Computed values

Q³ α-cristobalite SiO2(101) surface (4.9 SiOH nm⁻²), band of the O-H stretch of hydrogen-bonded OH bonded to Si (one mode per cell) at the reacting site before the step O-MoCl4* + H2O → O-MoCl3(OH)* + HCl (earlier: MoCl5 binds at O-H and loses Cl as HCl), A_cell = 1.6 nm² by r²SCAN+rVV10 (remark: such values missed their lab check in r2SCAN+rVV10; rough for a hydrogen-bonded group) → Morse-corrected vibrational frequency 3419 1/cm
hydroxylated (-111) surface of monoclinic HfO2 with 2.3 terminal OH/nm² and 2.3 bridging OH/nm², band of the O-H stretch of hydrogen-bonded OH bonded to two Hf (one mode per cell) at the reacting site before the step O-H* + AlMe3 → O-AlMe2* + CH4, A_cell = 1.3 nm² by r²SCAN+rVV10 (remark: such values missed their lab check in r2SCAN+rVV10; rough for a hydrogen-bonded group) → Morse-corrected vibrational frequency 2813 1/cm
hydroxylated α-Al2O3(0001), with 15.3 bridging OH per nm², band of the O-H stretch of hydrogen-bonded OH bonded to two Al (the lower in wavenumber of 2 such; one mode per cell) at the reacting site before the step O-H* + O-HfCl3* → (O)2HfCl2* + HCl (earlier: HfCl4 binds at O-H and loses Cl as HCl), 1.4 nm² cell by r²SCAN+rVV10 (remark: such values missed their lab check in r2SCAN+rVV10; rough for a hydrogen-bonded group) → Morse-corrected vibrational frequency 3402 1/cm